First-principles data

As measured, CuO (C2/c) has a thermal conductivity of 17.6 W/(m K) (300 K) and a thermal conductivity of 13.5 W/(m K) (298 K). According to r2SCAN+U, CuO [P4_2/mmc, tetragonal] (temperature: 300) (remark: without scattering by spins) has a largest eigenvalue of κ_lat (r2SCAN+U, phonon BTE, T = 300 K) of 69.06 W/m-K, an average lattice thermal conductivity of the isotopically pure crystal at 300 K (BTE, r2SCAN+U) of 58.57 W/m-K, a lattice thermal conductivity along the a axis at 300 K from the Boltzmann transport equation with r2SCAN+U of 69.06 W/m-K, a b-axis lattice thermal conductivity κ_l at T = 300 K from Boltzmann transport theory at the r²SCAN+U level of 69.06 W/m-K and a c-axis lattice thermal conductivity at 300 K from the Boltzmann transport equation with r2SCAN+U of 32.54 W/m-K. According to r2SCAN+U, PtVO4 [I41md] (temperature: 300, grain: 50) (remark: without scattering by spins) has a largest eigenvalue of κ_lat (r2SCAN+U, phonon BTE, T = 300 K) of 33.83 W/m-K, an average lattice thermal conductivity of the isotopically pure crystal at 300 K (BTE, r2SCAN+U) of 26.27 W/m-K, a lattice thermal conductivity along the a axis at 300 K from the Boltzmann transport equation with r2SCAN+U of 22.34 W/m-K, a b-axis lattice thermal conductivity κ_l at T = 300 K from Boltzmann transport theory at the r²SCAN+U level of 22.34 W/m-K and a c-axis lattice thermal conductivity at 300 K from the Boltzmann transport equation with r2SCAN+U of 33.83 W/m-K. According to r2SCAN+U, Ni2SiO4 [Fd-3m, cubic] (temperature: 300, grain: 20) (remark: without scattering by spins) has a largest eigenvalue of κ_lat (r2SCAN+U, phonon BTE, T = 300 K) of 28.06 W/m-K, an average lattice thermal conductivity of the isotopically pure crystal at 300 K (BTE, r2SCAN+U) of 28.81 W/m-K, a lattice thermal conductivity along the a axis at 300 K from the Boltzmann transport equation with r2SCAN+U of 28.06 W/m-K, a b-axis lattice thermal conductivity κ_l at T = 300 K from Boltzmann transport theory at the r²SCAN+U level of 28.06 W/m-K and a c-axis lattice thermal conductivity at 300 K from the Boltzmann transport equation with r2SCAN+U of 28.06 W/m-K. According to r2SCAN+U, WO3 [P6] (temperature: 300) has a largest eigenvalue of κ_lat (r2SCAN+U, phonon BTE, T = 300 K) of 7.99 W/m-K, an average lattice thermal conductivity of the isotopically pure crystal at 300 K (BTE, r2SCAN+U) of 4.20 W/m-K, a relative weight of four-phonon processes in the scattering of heat-conducting phonons at 300 K (r2SCAN+U Boltzmann transport) of 7.1 %, a MFP above which phonons contribute half of κ_L at 300 K from the Boltzmann transport equation with r²SCAN+U of 9.5 nm, a lattice thermal conductivity along the a axis at 300 K from the Boltzmann transport equation with r2SCAN+U of 2.20 W/m-K and a b-axis lattice thermal conductivity κ_l at T = 300 K from Boltzmann transport theory at the r²SCAN+U level of 2.20 W/m-K. According to r2SCAN+U, PtTiO4 [Cmmm, orthorhombic] (temperature: 300) has a largest eigenvalue of κ_lat (r2SCAN+U, phonon BTE, T = 300 K) of 48.66 W/m-K, an average lattice thermal conductivity of the isotopically pure crystal at 300 K (BTE, r2SCAN+U) of 29.59 W/m-K, a relative weight of four-phonon processes in the scattering of heat-conducting phonons at 300 K (r2SCAN+U Boltzmann transport) of 5.8 %, a MFP above which phonons contribute half of κ_L at 300 K from the Boltzmann transport equation with r²SCAN+U of 54.2 nm, a lattice thermal conductivity along the a axis at 300 K from the Boltzmann transport equation with r2SCAN+U of 19.53 W/m-K and a b-axis lattice thermal conductivity κ_l at T = 300 K from Boltzmann transport theory at the r²SCAN+U level of 19.83 W/m-K. At the r2SCAN+U level, NaCuO [I4/mmm, tetragonal] (temperature: 300) shows a largest eigenvalue of κ_lat (r2SCAN+U, phonon BTE, T = 300 K) of 5.38 W/m-K, an average lattice thermal conductivity of the isotopically pure crystal at 300 K (BTE, r2SCAN+U) of 5.35 W/m-K, a relative weight of four-phonon processes in the scattering of heat-conducting phonons at 300 K (r2SCAN+U Boltzmann transport) of 10.6 %, a MFP above which phonons contribute half of κ_L at 300 K from the Boltzmann transport equation with r²SCAN+U of 26.5 nm, a lattice thermal conductivity along the a axis at 300 K from the Boltzmann transport equation with r2SCAN+U of 5.27 W/m-K and a b-axis lattice thermal conductivity κ_l at T = 300 K from Boltzmann transport theory at the r²SCAN+U level of 5.27 W/m-K. At the r2SCAN+U level, MgTiTeO6 [P42nm] (temperature: 300) shows a largest eigenvalue of κ_lat (r2SCAN+U, phonon BTE, T = 300 K) of 14.48 W/m-K, an average lattice thermal conductivity of the isotopically pure crystal at 300 K (BTE, r2SCAN+U) of 14.64 W/m-K, a relative weight of four-phonon processes in the scattering of heat-conducting phonons at 300 K (r2SCAN+U Boltzmann transport) of 2.7 %, a MFP above which phonons contribute half of κ_L at 300 K from the Boltzmann transport equation with r²SCAN+U of 69.2 nm, a lattice thermal conductivity along the a axis at 300 K from the Boltzmann transport equation with r2SCAN+U of 14.48 W/m-K and a b-axis lattice thermal conductivity κ_l at T = 300 K from Boltzmann transport theory at the r²SCAN+U level of 14.48 W/m-K. According to r2SCAN+U, Ba6Ni5O15 [R32, rhombohedral] (temperature: 300) (remark: without scattering by spins) has a largest eigenvalue of κ_lat (r2SCAN+U, phonon BTE, T = 300 K) of 2.56 W/m-K, an average lattice thermal conductivity of the isotopically pure crystal at 300 K (BTE, r2SCAN+U) of 2.13 W/m-K, a lattice thermal conductivity along the a axis at 300 K from the Boltzmann transport equation with r2SCAN+U of 1.90 W/m-K, a b-axis lattice thermal conductivity κ_l at T = 300 K from Boltzmann transport theory at the r²SCAN+U level of 1.90 W/m-K and a c-axis lattice thermal conductivity at 300 K from the Boltzmann transport equation with r2SCAN+U of 2.56 W/m-K.